Relaxed structures from a DFT study of these cases:
- a 2-atom Pd cluster on Rh(111)
- a single Pd adatom on Rh(111)
- a 3-atom Pd cluster on Rh(111)
- a 4-atom Pd cluster on Rh(111)
- a 5-atom Pd cluster on Rh(111)
- a 6-atom Pd cluster on Rh(111)

They can include metastable forms and reference structures, such as a clean host or a free molecule. Learned potentials proposed many of the starting structures, and made any amorphous part.

A slab (Pd4Rh64), relaxed in PBEsol with the first 32 atoms held:
68
Lattice="10.692 0 0 5.346 9.2596 0 0 0 25.047" pbc="T T F"
Rh 1.336 0.772 1.996
Rh 4.01 0.772 1.996
Rh 6.682 0.772 1.996
Rh 9.356 0.772 1.996
Rh 2.673 3.087 1.996
Rh 5.346 3.087 1.996
Rh 8.019 3.087 1.996
Rh 10.692 3.087 1.996
Rh 4.01 5.401 1.996
Rh 6.682 5.401 1.996
Rh 9.356 5.401 1.996
Rh 12.028 5.401 1.996
Rh 5.346 7.716 1.996
Rh 8.019 7.716 1.996
Rh 10.692 7.716 1.996
Rh 13.365 7.716 1.996
Rh 2.673 1.543 4.178
Rh 5.346 1.543 4.178
Rh 8.019 1.543 4.178
Rh 10.692 1.543 4.178
Rh 4.01 3.858 4.178
Rh 6.682 3.858 4.178
Rh 9.356 3.858 4.178
Rh 12.028 3.858 4.178
Rh 5.346 6.173 4.178
Rh 8.019 6.173 4.178
Rh 10.692 6.173 4.178
Rh 13.365 6.173 4.178
Rh 6.682 8.488 4.178
Rh 9.356 8.488 4.178
Rh 12.028 8.488 4.178
Rh 14.702 8.488 4.178
Rh 0.002 0 6.333
Rh 2.675 0.001 6.329
Rh 5.348 0.007 6.332
Rh 8.021 0.001 6.329
Rh 1.342 2.313 6.325
Rh 4.016 2.312 6.332
Rh 6.679 2.313 6.332
Rh 9.353 2.313 6.325
Rh 2.678 4.628 6.325
Rh 5.348 4.631 6.329
Rh 8.016 4.628 6.325
Rh 10.694 4.63 6.317
Rh 4.011 6.946 6.332
Rh 6.683 6.946 6.332
Rh 12.03 6.95 6.325
Rh 9.357 6.95 6.325
Rh 1.347 0.798 8.493
Rh 4.013 0.774 8.493
Rh 6.682 0.773 8.493
Rh 9.348 0.798 8.493
Rh 2.671 3.089 8.471
Rh 5.348 3.085 8.493
Rh 8.024 3.089 8.472
Rh 10.694 3.087 8.465
Rh 3.993 5.381 8.493
Rh 6.702 5.381 8.493
Rh 9.357 5.402 8.465
Rh 12.03 5.402 8.465
Rh 5.348 7.717 8.458
Rh 8.047 7.713 8.493
Rh 10.694 7.713 8.471
Rh 13.34 7.712 8.493
Pd 5.348 6.118 10.568
Pd 6.732 8.516 10.569
Pd 14.655 8.517 10.568
Pd 5.347 7.717 12.577

A slab (Pd4Rh64, net moment 1.5 μB), relaxed in r2SCAN+rVV10 with the first 32 atoms held:
68
Lattice="10.7147 0 0 5.3573 9.2792 0 0 0 25.1" pbc="T T F"
Rh 1.339 0.774 2
Rh 4.019 0.774 2
Rh 6.696 0.774 2
Rh 9.376 0.774 2
Rh 2.679 3.093 2
Rh 5.357 3.093 2
Rh 8.036 3.093 2
Rh 10.715 3.093 2
Rh 4.019 5.412 2
Rh 6.696 5.412 2
Rh 9.376 5.412 2
Rh 12.054 5.412 2
Rh 5.357 7.732 2
Rh 8.036 7.732 2
Rh 10.715 7.732 2
Rh 13.393 7.732 2
Rh 2.679 1.546 4.187
Rh 5.357 1.546 4.187
Rh 8.036 1.546 4.187
Rh 10.715 1.546 4.187
Rh 4.019 3.866 4.187
Rh 6.696 3.866 4.187
Rh 9.376 3.866 4.187
Rh 12.054 3.866 4.187
Rh 5.357 6.186 4.187
Rh 8.036 6.186 4.187
Rh 10.715 6.186 4.187
Rh 13.393 6.186 4.187
Rh 6.696 8.506 4.187
Rh 9.376 8.506 4.187
Rh 12.054 8.506 4.187
Rh 14.733 8.506 4.187
Rh 10.713 0.001 6.343
Rh 1.334 2.313 6.348
Rh 4.02 2.313 6.344
Rh 6.704 2.315 6.344
Rh 2.68 4.638 6.339
Rh 5.364 4.64 6.344
Rh 10.71 4.639 6.344
Rh 4.021 6.967 6.348
Rh 6.701 6.963 6.342
Rh 9.37 6.962 6.341
Rh 12.052 6.964 6.344
Rh 8.035 9.273 6.342
Rh 8.04 0.002 6.352
Rh 9.375 2.315 6.352
Rh 8.041 4.639 6.351
Rh 10.717 9.275 6.351
Rh 1.338 0.799 8.511
Rh 4.026 0.803 8.509
Rh 6.701 0.778 8.515
Rh 9.379 0.771 8.522
Rh 2.683 3.096 8.495
Rh 5.356 3.093 8.496
Rh 8.034 3.087 8.515
Rh 10.722 3.091 8.513
Rh 4.017 5.407 8.495
Rh 6.674 5.39 8.508
Rh 9.378 5.375 8.507
Rh 12.079 5.398 8.502
Rh 5.334 7.72 8.511
Rh 8.03 7.736 8.486
Rh 10.748 7.748 8.507
Rh 13.399 7.727 8.513
Pd 7.976 6.173 10.635
Pd 10.718 6.184 10.599
Pd 6.636 8.541 10.613
Pd 9.356 8.563 10.635

A slab (Pd4Rh64), relaxed in RPBE with the first 32 atoms held:
68
Lattice="10.9002 0 0 5.4501 9.4399 0 0 0 25.5347" pbc="T T F"
Rh 1.362 0.787 2.035
Rh 4.088 0.787 2.035
Rh 6.812 0.787 2.035
Rh 9.538 0.787 2.035
Rh 2.725 3.147 2.035
Rh 5.45 3.147 2.035
Rh 8.175 3.147 2.035
Rh 10.9 3.147 2.035
Rh 4.088 5.506 2.035
Rh 6.812 5.506 2.035
Rh 9.538 5.506 2.035
Rh 12.262 5.506 2.035
Rh 5.45 7.866 2.035
Rh 8.175 7.866 2.035
Rh 10.9 7.866 2.035
Rh 13.625 7.866 2.035
Rh 2.725 1.573 4.259
Rh 5.45 1.573 4.259
Rh 8.175 1.573 4.259
Rh 10.9 1.573 4.259
Rh 4.088 3.933 4.259
Rh 6.812 3.933 4.259
Rh 9.538 3.933 4.259
Rh 12.262 3.933 4.259
Rh 5.45 6.293 4.259
Rh 8.175 6.293 4.259
Rh 10.9 6.293 4.259
Rh 13.625 6.293 4.259
Rh 6.812 8.653 4.259
Rh 9.538 8.653 4.259
Rh 12.262 8.653 4.259
Rh 14.988 8.653 4.259
Rh -0.001 0 6.444
Rh 8.179 0.002 6.449
Rh 1.358 2.352 6.45
Rh 4.09 2.352 6.445
Rh 6.819 2.356 6.442
Rh 9.537 2.356 6.449
Rh 2.725 4.72 6.441
Rh 5.458 4.722 6.445
Rh 10.894 4.721 6.449
Rh 4.092 7.088 6.45
Rh 6.818 7.084 6.45
Rh 12.259 7.084 6.449
Rh 8.174 9.433 6.45
Rh 8.182 4.722 6.456
Rh 9.532 7.083 6.451
Rh 10.902 9.433 6.456
Rh 4.097 0.817 8.648
Rh 6.819 0.792 8.644
Rh 5.45 3.147 8.626
Rh 8.173 3.138 8.644
Rh 10.907 3.143 8.643
Rh 2.729 3.15 8.625
Rh 4.086 5.501 8.625
Rh 6.791 5.483 8.648
Rh 12.287 5.492 8.641
Rh 8.167 7.871 8.64
Rh 13.632 7.863 8.643
Rh 1.359 0.812 8.651
Rh 9.539 0.786 8.65
Rh 9.541 5.469 8.654
Rh 5.426 7.857 8.651
Rh 10.934 7.882 8.654
Pd 8.111 6.272 10.835
Pd 10.91 6.287 10.795
Pd 6.741 8.694 10.81
Pd 9.523 8.719 10.835

A slab (Pd4Rh64, net moment 0.8 μB), relaxed in r2SCAN+rVV10 with the first 32 atoms held:
68
Lattice="10.7147 0 0 5.3573 9.2792 0 0 0 25.1" pbc="T T F"
Rh 1.339 0.774 2
Rh 4.019 0.774 2
Rh 6.696 0.774 2
Rh 9.376 0.774 2
Rh 2.679 3.093 2
Rh 5.357 3.093 2
Rh 8.036 3.093 2
Rh 10.715 3.093 2
Rh 4.019 5.412 2
Rh 6.696 5.412 2
Rh 9.376 5.412 2
Rh 12.054 5.412 2
Rh 5.357 7.732 2
Rh 8.036 7.732 2
Rh 10.715 7.732 2
Rh 13.393 7.732 2
Rh 2.679 1.546 4.187
Rh 5.357 1.546 4.187
Rh 8.036 1.546 4.187
Rh 10.715 1.546 4.187
Rh 4.019 3.866 4.187
Rh 6.696 3.866 4.187
Rh 9.376 3.866 4.187
Rh 12.054 3.866 4.187
Rh 5.357 6.186 4.187
Rh 8.036 6.186 4.187
Rh 10.715 6.186 4.187
Rh 13.393 6.186 4.187
Rh 6.696 8.506 4.187
Rh 9.376 8.506 4.187
Rh 12.054 8.506 4.187
Rh 14.733 8.506 4.187
Rh 8.035 0 6.35
Rh 1.339 2.321 6.331
Rh 4.022 2.317 6.343
Rh 6.696 2.319 6.35
Rh 9.37 2.317 6.343
Rh 2.678 4.639 6.331
Rh 5.361 4.642 6.348
Rh 8.032 4.642 6.348
Rh 10.715 4.639 6.332
Rh 4.022 6.961 6.348
Rh 6.696 6.959 6.33
Rh 9.37 6.961 6.348
Rh 12.054 6.964 6.343
Rh 5.358 9.274 6.348
Rh 8.035 9.274 6.348
Rh 5.357 0 6.35
Rh 1.339 0.795 8.507
Rh 4.02 0.781 8.514
Rh 6.697 0.773 8.505
Rh 9.373 0.781 8.514
Rh 2.675 3.095 8.495
Rh 5.351 3.087 8.514
Rh 8.042 3.087 8.514
Rh 10.718 3.095 8.495
Rh 3.999 5.402 8.507
Rh 6.696 5.382 8.503
Rh 9.394 5.402 8.507
Rh 12.054 5.408 8.495
Rh 5.331 7.748 8.503
Rh 8.062 7.748 8.503
Rh 10.722 7.73 8.514
Rh 13.385 7.73 8.514
Pd 5.309 6.158 10.606
Pd 8.084 6.158 10.607
Pd 6.696 8.561 10.607
Pd 6.696 6.959 12.63

A slab (Pd4Rh64), relaxed in RPBE with the first 32 atoms held:
68
Lattice="10.9002 0 0 5.4501 9.4399 0 0 0 25.5347" pbc="T T F"
Rh 1.362 0.787 2.035
Rh 4.088 0.787 2.035
Rh 6.812 0.787 2.035
Rh 9.538 0.787 2.035
Rh 2.725 3.147 2.035
Rh 5.45 3.147 2.035
Rh 8.175 3.147 2.035
Rh 10.9 3.147 2.035
Rh 4.088 5.506 2.035
Rh 6.812 5.506 2.035
Rh 9.538 5.506 2.035
Rh 12.262 5.506 2.035
Rh 5.45 7.866 2.035
Rh 8.175 7.866 2.035
Rh 10.9 7.866 2.035
Rh 13.625 7.866 2.035
Rh 2.725 1.573 4.259
Rh 5.45 1.573 4.259
Rh 8.175 1.573 4.259
Rh 10.9 1.573 4.259
Rh 4.088 3.933 4.259
Rh 6.812 3.933 4.259
Rh 9.538 3.933 4.259
Rh 12.262 3.933 4.259
Rh 5.45 6.293 4.259
Rh 8.175 6.293 4.259
Rh 10.9 6.293 4.259
Rh 13.625 6.293 4.259
Rh 6.812 8.653 4.259
Rh 9.538 8.653 4.259
Rh 12.262 8.653 4.259
Rh 14.988 8.653 4.259
Rh 5.45 0 6.448
Rh 8.175 0 6.448
Rh 1.363 2.361 6.434
Rh 4.092 2.357 6.442
Rh 6.813 2.36 6.448
Rh 9.534 2.357 6.442
Rh 2.725 4.72 6.434
Rh 10.901 4.72 6.434
Rh 6.813 7.08 6.439
Rh 12.263 7.085 6.442
Rh 5.455 4.724 6.453
Rh 8.171 4.724 6.453
Rh 4.094 7.081 6.453
Rh 9.532 7.081 6.453
Rh 5.452 9.434 6.454
Rh 8.174 9.434 6.453
Rh 4.092 0.796 8.645
Rh 6.813 0.787 8.635
Rh 9.534 0.796 8.645
Rh 2.722 3.149 8.626
Rh 5.444 3.138 8.645
Rh 8.181 3.138 8.645
Rh 10.904 3.149 8.626
Rh 12.263 5.502 8.626
Rh 10.911 7.865 8.645
Rh 13.615 7.865 8.645
Rh 1.363 0.806 8.651
Rh 4.071 5.497 8.651
Rh 6.813 5.474 8.651
Rh 9.555 5.497 8.651
Rh 5.422 7.883 8.651
Rh 8.204 7.883 8.651
Pd 5.399 6.263 10.803
Pd 8.226 6.263 10.803
Pd 6.813 8.712 10.803
Pd 6.813 7.08 12.884

A slab (Pd5Rh64), relaxed in PBEsol with the first 32 atoms held:
69
Lattice="10.692 0 0 5.346 9.2596 0 0 0 25.047" pbc="T T F"
Rh 1.336 0.772 1.996
Rh 4.01 0.772 1.996
Rh 6.682 0.772 1.996
Rh 9.356 0.772 1.996
Rh 2.673 3.087 1.996
Rh 5.346 3.087 1.996
Rh 8.019 3.087 1.996
Rh 10.692 3.087 1.996
Rh 4.01 5.401 1.996
Rh 6.682 5.401 1.996
Rh 9.356 5.401 1.996
Rh 12.028 5.401 1.996
Rh 5.346 7.716 1.996
Rh 8.019 7.716 1.996
Rh 10.692 7.716 1.996
Rh 13.365 7.716 1.996
Rh 2.673 1.543 4.178
Rh 5.346 1.543 4.178
Rh 8.019 1.543 4.178
Rh 10.692 1.543 4.178
Rh 4.01 3.858 4.178
Rh 6.682 3.858 4.178
Rh 9.356 3.858 4.178
Rh 12.028 3.858 4.178
Rh 5.346 6.173 4.178
Rh 8.019 6.173 4.178
Rh 10.692 6.173 4.178
Rh 13.365 6.173 4.178
Rh 6.682 8.488 4.178
Rh 9.356 8.488 4.178
Rh 12.028 8.488 4.178
Rh 14.702 8.488 4.178
Rh 0.007 0.002 6.335
Rh 2.667 0.004 6.336
Rh 5.341 0.007 6.328
Rh 8.023 0.004 6.326
Rh 1.339 2.309 6.335
Rh 4.007 2.318 6.339
Rh 6.68 2.32 6.328
Rh 9.36 2.313 6.348
Rh 2.677 4.625 6.332
Rh 5.346 4.631 6.335
Rh 8.014 4.631 6.328
Rh 10.691 4.626 6.326
Rh 4.016 6.945 6.332
Rh 6.679 6.947 6.339
Rh 9.348 6.946 6.328
Rh 12.029 6.945 6.327
Rh 1.341 0.77 8.475
Rh 4.041 0.762 8.491
Rh 6.677 0.771 8.478
Rh 9.314 0.787 8.488
Rh 2.707 3.107 8.488
Rh 5.352 3.087 8.489
Rh 8.008 3.094 8.484
Rh 10.659 3.117 8.488
Rh 4.005 5.405 8.498
Rh 6.686 5.397 8.488
Rh 9.354 5.409 8.479
Rh 12.024 5.429 8.481
Rh 5.346 7.678 8.488
Rh 8.044 7.696 8.491
Rh 10.694 7.716 8.466
Rh 13.34 7.708 8.481
Pd 2.724 1.515 10.607
Pd 10.686 1.549 10.633
Pd 12.046 3.86 10.57
Pd 6.735 8.461 10.607
Pd 14.711 8.475 10.57

A slab (Pd5Rh64), relaxed in PBEsol with the first 32 atoms held:
69
Lattice="10.692 0 0 5.346 9.2596 0 0 0 25.047" pbc="T T F"
Rh 1.336 0.772 1.996
Rh 4.01 0.772 1.996
Rh 6.682 0.772 1.996
Rh 9.356 0.772 1.996
Rh 2.673 3.087 1.996
Rh 5.346 3.087 1.996
Rh 8.019 3.087 1.996
Rh 10.692 3.087 1.996
Rh 4.01 5.401 1.996
Rh 6.682 5.401 1.996
Rh 9.356 5.401 1.996
Rh 12.028 5.401 1.996
Rh 5.346 7.716 1.996
Rh 8.019 7.716 1.996
Rh 10.692 7.716 1.996
Rh 13.365 7.716 1.996
Rh 2.673 1.543 4.178
Rh 5.346 1.543 4.178
Rh 8.019 1.543 4.178
Rh 10.692 1.543 4.178
Rh 4.01 3.858 4.178
Rh 6.682 3.858 4.178
Rh 9.356 3.858 4.178
Rh 12.028 3.858 4.178
Rh 5.346 6.173 4.178
Rh 8.019 6.173 4.178
Rh 10.692 6.173 4.178
Rh 13.365 6.173 4.178
Rh 6.682 8.488 4.178
Rh 9.356 8.488 4.178
Rh 12.028 8.488 4.178
Rh 14.702 8.488 4.178
Rh 0.002 0.002 6.337
Rh 2.675 0.003 6.33
Rh 5.346 0.003 6.329
Rh 8.023 0.002 6.317
Rh 1.34 2.317 6.331
Rh 4.011 2.316 6.341
Rh 6.686 2.315 6.324
Rh 9.358 2.315 6.337
Rh 2.675 4.631 6.341
Rh 5.342 4.627 6.331
Rh 8.025 4.635 6.323
Rh 10.696 4.63 6.33
Rh 4.011 6.947 6.324
Rh 6.69 6.947 6.323
Rh 9.362 6.948 6.335
Rh 12.031 6.943 6.328
Rh 6.681 0.786 8.427
Rh 13.377 7.708 8.427
Rh 1.346 0.772 8.49
Rh 3.986 0.778 8.503
Rh 9.385 0.788 8.496
Rh 2.674 3.087 8.486
Rh 5.347 3.094 8.499
Rh 8.024 3.105 8.496
Rh 10.697 3.095 8.49
Rh 4.017 5.398 8.499
Rh 6.684 5.402 8.472
Rh 9.347 5.395 8.479
Rh 12.022 5.378 8.503
Rh 5.365 7.712 8.496
Rh 8.009 7.712 8.479
Rh 10.666 7.701 8.493
Pd 5.473 0.109 10.573
Pd 7.902 1.509 10.577
Pd 12.187 7 10.573
Pd 14.614 8.404 10.576
Pd 12.712 8.882 12.289

A slab (Pd5Rh64, net moment 1.6 μB), relaxed in r2SCAN+rVV10 with the first 32 atoms held:
69
Lattice="10.7147 0 0 5.3573 9.2792 0 0 0 25.1" pbc="T T F"
Rh 1.339 0.774 2
Rh 4.019 0.774 2
Rh 6.696 0.774 2
Rh 9.376 0.774 2
Rh 2.679 3.093 2
Rh 5.357 3.093 2
Rh 8.036 3.093 2
Rh 10.715 3.093 2
Rh 4.019 5.412 2
Rh 6.696 5.412 2
Rh 9.376 5.412 2
Rh 12.054 5.412 2
Rh 5.357 7.732 2
Rh 8.036 7.732 2
Rh 10.715 7.732 2
Rh 13.393 7.732 2
Rh 2.679 1.546 4.187
Rh 5.357 1.546 4.187
Rh 8.036 1.546 4.187
Rh 10.715 1.546 4.187
Rh 4.019 3.866 4.187
Rh 6.696 3.866 4.187
Rh 9.376 3.866 4.187
Rh 12.054 3.866 4.187
Rh 5.357 6.186 4.187
Rh 8.036 6.186 4.187
Rh 10.715 6.186 4.187
Rh 13.393 6.186 4.187
Rh 6.696 8.506 4.187
Rh 9.376 8.506 4.187
Rh 12.054 8.506 4.187
Rh 14.733 8.506 4.187
Rh 0.007 0.003 6.346
Rh 2.671 0.004 6.347
Rh 5.352 0.007 6.345
Rh 8.039 0.005 6.339
Rh 1.341 2.312 6.346
Rh 6.693 2.325 6.347
Rh 2.682 4.634 6.345
Rh 8.03 4.64 6.347
Rh 10.712 4.634 6.339
Rh 4.024 6.959 6.345
Rh 9.366 6.96 6.345
Rh 12.054 6.959 6.344
Rh 4.014 2.323 6.353
Rh 9.379 2.317 6.365
Rh 5.357 4.64 6.355
Rh 6.692 6.96 6.353
Rh 1.342 0.771 8.498
Rh 4.047 0.763 8.51
Rh 6.69 0.771 8.508
Rh 9.333 0.785 8.508
Rh 2.709 3.114 8.508
Rh 5.361 3.093 8.518
Rh 8.026 3.099 8.514
Rh 10.683 3.124 8.508
Rh 4.011 5.417 8.525
Rh 6.698 5.41 8.518
Rh 9.374 5.42 8.508
Rh 12.048 5.441 8.499
Rh 5.354 7.696 8.508
Rh 8.059 7.712 8.51
Rh 10.715 7.732 8.495
Rh 13.366 7.724 8.499
Pd 2.745 1.515 10.642
Pd 12.074 3.882 10.605
Pd 6.756 8.464 10.642
Pd 14.728 8.48 10.605
Pd 10.702 1.554 10.665

A slab (Pd5Rh64), relaxed in RPBE with the first 32 atoms held:
69
Lattice="10.9002 0 0 5.4501 9.4399 0 0 0 25.5347" pbc="T T F"
Rh 1.362 0.787 2.035
Rh 4.088 0.787 2.035
Rh 6.812 0.787 2.035
Rh 9.538 0.787 2.035
Rh 2.725 3.147 2.035
Rh 5.45 3.147 2.035
Rh 8.175 3.147 2.035
Rh 10.9 3.147 2.035
Rh 4.088 5.506 2.035
Rh 6.812 5.506 2.035
Rh 9.538 5.506 2.035
Rh 12.262 5.506 2.035
Rh 5.45 7.866 2.035
Rh 8.175 7.866 2.035
Rh 10.9 7.866 2.035
Rh 13.625 7.866 2.035
Rh 2.725 1.573 4.259
Rh 5.45 1.573 4.259
Rh 8.175 1.573 4.259
Rh 10.9 1.573 4.259
Rh 4.088 3.933 4.259
Rh 6.812 3.933 4.259
Rh 9.538 3.933 4.259
Rh 12.262 3.933 4.259
Rh 5.45 6.293 4.259
Rh 8.175 6.293 4.259
Rh 10.9 6.293 4.259
Rh 13.625 6.293 4.259
Rh 6.812 8.653 4.259
Rh 9.538 8.653 4.259
Rh 12.262 8.653 4.259
Rh 14.988 8.653 4.259
Rh 5.443 0.008 6.447
Rh 8.18 0.005 6.444
Rh 6.809 2.365 6.444
Rh 2.728 4.713 6.449
Rh 8.169 4.72 6.444
Rh 10.898 4.714 6.444
Rh 4.095 7.08 6.449
Rh 9.527 7.082 6.446
Rh 12.264 7.079 6.448
Rh 0.008 0.003 6.455
Rh 2.716 0.005 6.454
Rh 1.364 2.352 6.454
Rh 4.082 2.364 6.456
Rh 9.543 2.357 6.47
Rh 5.449 4.721 6.451
Rh 6.807 7.082 6.456
Rh 1.369 0.783 8.649
Rh 4.116 0.778 8.649
Rh 6.805 0.786 8.636
Rh 5.455 3.148 8.646
Rh 8.162 3.154 8.643
Rh 6.814 5.501 8.646
Rh 9.534 5.513 8.636
Rh 12.257 5.532 8.638
Rh 8.197 7.846 8.649
Rh 10.901 7.866 8.625
Rh 13.6 7.859 8.638
Rh 9.495 0.798 8.654
Rh 2.755 3.167 8.654
Rh 10.869 3.177 8.654
Rh 4.083 5.509 8.655
Rh 5.447 7.831 8.654
Pd 2.807 1.546 10.839
Pd 12.284 3.953 10.796
Pd 6.878 8.596 10.839
Pd 14.98 8.624 10.797
Pd 10.891 1.579 10.861

A slab (Pd5Rh64, net moment 1.1 μB), relaxed in r2SCAN+rVV10 with the first 32 atoms held:
69
Lattice="10.7147 0 0 5.3573 9.2792 0 0 0 25.1" pbc="T T F"
Rh 1.339 0.774 2
Rh 4.019 0.774 2
Rh 6.696 0.774 2
Rh 9.376 0.774 2
Rh 2.679 3.093 2
Rh 5.357 3.093 2
Rh 8.036 3.093 2
Rh 10.715 3.093 2
Rh 4.019 5.412 2
Rh 6.696 5.412 2
Rh 9.376 5.412 2
Rh 12.054 5.412 2
Rh 5.357 7.732 2
Rh 8.036 7.732 2
Rh 10.715 7.732 2
Rh 13.393 7.732 2
Rh 2.679 1.546 4.187
Rh 5.357 1.546 4.187
Rh 8.036 1.546 4.187
Rh 10.715 1.546 4.187
Rh 4.019 3.866 4.187
Rh 6.696 3.866 4.187
Rh 9.376 3.866 4.187
Rh 12.054 3.866 4.187
Rh 5.357 6.186 4.187
Rh 8.036 6.186 4.187
Rh 10.715 6.186 4.187
Rh 13.393 6.186 4.187
Rh 6.696 8.506 4.187
Rh 9.376 8.506 4.187
Rh 12.054 8.506 4.187
Rh 14.733 8.506 4.187
Rh 2.679 0.002 6.345
Rh 5.356 0.004 6.342
Rh 8.037 0 6.33
Rh 1.341 2.321 6.35
Rh 6.697 2.319 6.338
Rh 8.041 4.645 6.339
Rh 10.717 4.638 6.345
Rh 4.018 6.96 6.338
Rh 6.704 6.96 6.339
Rh 12.057 6.956 6.342
Rh 10.714 0.002 6.351
Rh 4.019 2.321 6.356
Rh 9.377 2.318 6.351
Rh 2.68 4.639 6.356
Rh 5.352 4.636 6.35
Rh 9.381 6.962 6.353
Rh 1.346 0.772 8.518
Rh 3.993 0.779 8.521
Rh 6.695 0.786 8.451
Rh 9.402 0.788 8.516
Rh 2.679 3.093 8.514
Rh 5.358 3.099 8.528
Rh 8.04 3.113 8.517
Rh 10.717 3.099 8.518
Rh 4.024 5.41 8.528
Rh 6.698 5.413 8.499
Rh 9.368 5.406 8.509
Rh 12.047 5.388 8.521
Rh 5.376 7.726 8.517
Rh 8.027 7.729 8.509
Rh 10.69 7.718 8.514
Rh 13.404 7.725 8.451
Pd 5.471 0.113 10.606
Pd 7.924 1.525 10.609
Pd 12.209 7.001 10.606
Pd 14.658 8.42 10.609
Pd 12.738 8.901 12.322

A slab (Pd5Rh64), relaxed in RPBE with the first 32 atoms held:
69
Lattice="10.9002 0 0 5.4501 9.4399 0 0 0 25.5347" pbc="T T F"
Rh 1.362 0.787 2.035
Rh 4.088 0.787 2.035
Rh 6.812 0.787 2.035
Rh 9.538 0.787 2.035
Rh 2.725 3.147 2.035
Rh 5.45 3.147 2.035
Rh 8.175 3.147 2.035
Rh 10.9 3.147 2.035
Rh 4.088 5.506 2.035
Rh 6.812 5.506 2.035
Rh 9.538 5.506 2.035
Rh 12.262 5.506 2.035
Rh 5.45 7.866 2.035
Rh 8.175 7.866 2.035
Rh 10.9 7.866 2.035
Rh 13.625 7.866 2.035
Rh 2.725 1.573 4.259
Rh 5.45 1.573 4.259
Rh 8.175 1.573 4.259
Rh 10.9 1.573 4.259
Rh 4.088 3.933 4.259
Rh 6.812 3.933 4.259
Rh 9.538 3.933 4.259
Rh 12.262 3.933 4.259
Rh 5.45 6.293 4.259
Rh 8.175 6.293 4.259
Rh 10.9 6.293 4.259
Rh 13.625 6.293 4.259
Rh 6.812 8.653 4.259
Rh 9.538 8.653 4.259
Rh 12.262 8.653 4.259
Rh 14.988 8.653 4.259
Rh 2.726 0.003 6.446
Rh 5.45 0.003 6.449
Rh 8.177 0.001 6.438
Rh 1.364 2.361 6.447
Rh 6.815 2.357 6.443
Rh 5.445 4.717 6.447
Rh 8.18 4.725 6.44
Rh 10.903 4.719 6.447
Rh 6.82 7.082 6.44
Rh 12.266 7.078 6.448
Rh 14.987 7.083 6.443
Rh 10.899 0.002 6.456
Rh 4.088 2.36 6.458
Rh 9.539 2.358 6.456
Rh 2.725 4.72 6.458
Rh 9.545 7.084 6.454
Rh 1.371 0.786 8.648
Rh 6.81 0.802 8.597
Rh 2.725 3.146 8.645
Rh 10.904 3.154 8.648
Rh 6.813 5.506 8.63
Rh 9.528 5.499 8.638
Rh 8.164 7.862 8.638
Rh 13.637 7.856 8.597
Rh 4.063 0.792 8.663
Rh 9.565 0.802 8.663
Rh 5.449 3.155 8.657
Rh 8.18 3.165 8.657
Rh 4.095 5.502 8.657
Rh 12.255 5.482 8.663
Rh 5.468 7.861 8.657
Rh 10.874 7.851 8.66
Pd 5.568 0.115 10.8
Pd 8.059 1.55 10.804
Pd 12.421 7.125 10.8
Pd 14.909 8.564 10.804
Pd 12.959 9.055 12.581

A slab (Pd6Rh64), relaxed in PBEsol with the first 32 atoms held:
70
Lattice="10.692 0 0 5.346 9.2596 0 0 0 25.047" pbc="T T F"
Rh 1.336 0.772 1.996
Rh 4.01 0.772 1.996
Rh 6.682 0.772 1.996
Rh 9.356 0.772 1.996
Rh 2.673 3.087 1.996
Rh 5.346 3.087 1.996
Rh 8.019 3.087 1.996
Rh 10.692 3.087 1.996
Rh 4.01 5.401 1.996
Rh 6.682 5.401 1.996
Rh 9.356 5.401 1.996
Rh 12.028 5.401 1.996
Rh 5.346 7.716 1.996
Rh 8.019 7.716 1.996
Rh 10.692 7.716 1.996
Rh 13.365 7.716 1.996
Rh 2.673 1.543 4.178
Rh 5.346 1.543 4.178
Rh 8.019 1.543 4.178
Rh 10.692 1.543 4.178
Rh 4.01 3.858 4.178
Rh 6.682 3.858 4.178
Rh 9.356 3.858 4.178
Rh 12.028 3.858 4.178
Rh 5.346 6.173 4.178
Rh 8.019 6.173 4.178
Rh 10.692 6.173 4.178
Rh 13.365 6.173 4.178
Rh 6.682 8.488 4.178
Rh 9.356 8.488 4.178
Rh 12.028 8.488 4.178
Rh 14.702 8.488 4.178
Rh 8.02 0.002 6.331
Rh 1.335 2.31 6.327
Rh 4.014 2.31 6.327
Rh 6.685 2.315 6.331
Rh 9.356 2.315 6.331
Rh 2.674 4.63 6.331
Rh 5.353 4.631 6.327
Rh 8.02 4.635 6.349
Rh 10.687 4.631 6.327
Rh 6.691 6.95 6.338
Rh 9.35 6.95 6.338
Rh 4.014 6.95 6.327
Rh 12.027 6.951 6.327
Rh 5.351 9.258 6.349
Rh 8.02 9.252 6.338
Rh 10.69 9.258 6.349
Rh 1.305 0.8 8.488
Rh 4.045 0.8 8.488
Rh 6.694 0.778 8.487
Rh 9.348 0.778 8.487
Rh 2.675 3.111 8.479
Rh 5.345 3.089 8.491
Rh 8.021 3.076 8.487
Rh 10.697 3.089 8.492
Rh 3.991 5.391 8.479
Rh 6.678 5.359 8.488
Rh 9.364 5.359 8.488
Rh 12.051 5.39 8.479
Rh 5.307 7.733 8.488
Rh 8.021 7.717 8.484
Rh 10.734 7.733 8.488
Rh 13.367 7.714 8.491
Pd 2.676 1.55 10.573
Pd 8.021 6.146 10.64
Pd 5.344 6.171 10.574
Pd 10.699 6.172 10.573
Pd 6.661 8.503 10.64
Pd 9.382 8.503 10.64
